* a-SiO2 (4.1 OH/nm²), reaction O-H* + Ru(acac)3 → O-Ru(acac)2* + Hacac (Ru(acac)3 = tris(acetylacetonato)ruthenium) at a full inhibitor layer of acetic acid (bound by AcOH + OH* → C2H3O2* + H2O; 3.4 per nm²), 1.45 nm² supercell: HSE06-D3(BJ)//r2SCAN+rVV10 (remark: not checked against measurements; an unconfirmed saddle; crowded by its periodic images; one patch of a glass that a learned potential made; the slab has a lower form) ETS − EIS, with the adsorbed state as initial state (IS) 2.60 eV
* silicon (100) surface in the 2×1 reconstruction with one hydrogen atom at each end of every dimer, etch step (*O)(*Si)(*SiH)SiF + HF(g) + H2O(g) → (*Si)(*SiH)SiF2···*OH + H2O(g) (HF adding across the Si-O back bond, with H2O as the proton's relay; O inserted in one of its back bonds), 1.18 nm² surface cell: HSE06-D3(BJ)//r2SCAN+rVV10 with a CCSD(T) cluster correction (remark: r2SCAN+rVV10 missed its lab check on barriers) E(TS) − E(adsorbed reactants) 0.90 eV, ETS (relative to separated reactants) 0.14 eV, activation energy of the reverse reaction starting from the adsorbed products 0.24 eV